Simulation summary

gas-phase reaction TiCl4 + H2O → TiCl3(OH) + HCl by r²SCAN-D4//PBE0-D3(BJ) (remark: not checked against measurements; the barrier from the reactants' complex may be much higher) => activation enthalpy at 298 K (one step, from separated reactants) 30.3 kJ/mol
SiI4* → SiI3* + I* on the Si-terminated TaSi2(10-12) surface by optB88-vdW//rev-vdW-DF2 (remark: the same calculation in rev-vdW-DF2 missed its lab check; it probably has a faster way to split) => activation barrier from the adsorbed reactant 0.03 eV, energy of the transition state relative to the gas-phase reactant -0.84 eV
Ta4N3 (I4/mmm), Cu on Ta's site, an ordered alloy, the lowest of the inequivalent sites by PBEsol on r²SCAN geometries (remark: not checked against measurements) => solution energy (against bulk Cu and bulk Ta) 2.03 eV
the gas-phase dissociative electron attachment e⁻ + CoCl2(NHMe2) → CoCl(NHMe2) + Cl⁻ by PBE0-D3(BJ)//ωB97X-D3(BJ) (remark: not checked against measurements) => thermochemical threshold energy at 0 K 0.31 eV